DFT results

1. bare Mo(110) versus α-cristobalite SiO2(101) with 4.9 NH2 per nm², initial uptake of Mo(CO)6 with no inhibitor, precursor at 10 Pa: transition-state theory on optB88-vdW//r²SCAN+rVV10 (no better than guessing on published processes) (remark: r2SCAN+rVV10 missed its lab check on sticking probabilities; first steps on ideal surfaces, not a film's selectivity; the slab has a lower form; this approach missed its lab check on selectivity; uptake on Mo(110) may be too high) log10 of the uptake rate on Mo(110) over that on aminated cristobalite (150 °C) 10.2, log10 of the uptake rate on Mo(110) over that on aminated cristobalite (250 °C) 9.0, log10 of the uptake rate on Mo(110) over that on aminated cristobalite (350 °C) 8.2